First-principles data

* monoclinic VBiO$_5$ in C2/c: rSCAN electron effective mass m* 1.36 mₑ
* orthorhombic AuAlO$_2$ in Pna2$_1$: LDA electron effective mass m* 1.05 mₑ
* trigonal BaMg$_2$S$_3$ in P$\bar{3}$m1: HLE17 electron effective mass m* 0.63 mₑ
* In2Al5P4As3 in R3m: AM05 electron effective mass m* 0.35 mₑ
* cubic LiAg$_2$AlF$_6$ in Fm$\bar{3}$m: r2SCAN electron effective mass m* 0.48 mₑ
* rhombohedral B$_7$N$_2$P$_4$As in R3m: r²SCAN+rVV10 electron effective mass m* 0.31 mₑ
* Pb3Zn2S2Se3 in R3m: r²SCAN+rVV10 electron effective mass m* 0.21 mₑ
* rhombohedral NaLi$_2$P in R3m: HSE06 electron effective mass m* 0.22 mₑ